Task: estimate the MACE-MPA-0 (machine-learned potential) result for Mn4C2PSe (P-6m2).
Answer: lowest q = 0 optical phonon frequency ν_opt (minus sign if imaginary) 69.96 cm-1

Task: estimate the mBEEF result for Ca4Zr3O10 (I4/mmm).
Answer: average volume per atom 14.1 Å3/atom

Task: estimate the r2SCAN+SOC result for Sr4Ag6AlGa (Fmm2).
Answer: DOS within ~0.4 eV of EF 0.537 states/eV per atom

Task: estimate the PBEsol+D3 result for BiSbOS2 (No. 129) (remark: doubtful: it includes the strain energy of another functional's geometry).
Answer: formation enthalpy -0.75 eV atom⁻¹

Task: estimate the PET-OMat-S (machine-learned potential) result for chalcopyrite CdGeAs2.
Answer: average volume per atom 26.4 Å3/atom

Task: estimate the GAM result for SeO2 (No. 26) ((010) biaxial strain, ε = -1%).
Answer: hole conductivity effective mass (directional harmonic mean) 1.886 m0 and optical transition energy (median) 6.953 eV

Q: What does DFT (PBEsol) give for KRhSe2 (R-3m)?
A: The formation enthalpy is -0.73 eV atom⁻¹.

Task: estimate the DFT (r2SCAN) result for Ca2NiN2 (C2/m) (-0.5% uniaxial strain along [010]).
Answer: maximum distance from Ni to its first-shell neighbors 1.896 Å

Task: estimate the DFT (PBEsol) result for WMoRuCo (No. 25).
Answer: formation enthalpy 0.07 eV atom⁻¹

Q: What does DFT (PBEsol) give for Pb2TiSnO6 (No. 25) (remark: without LO-TO splitting)?
A: The maximum zone-center phonon frequency (no LO-TO splitting) is 715 cm-1.

Task: estimate the DFT (LDA) result for Cd2SnZnO4 (Imm2) (remark: doubtful: it relaxed to a cell whose proportions differ from the given one's by over 8%).
Answer: formation enthalpy -1.19 eV atom⁻¹

Q: What does DFT (PBEsol) give for Zr2Nb2AlGa (Imma)?
A: The formation enthalpy is -0.37 eV atom⁻¹.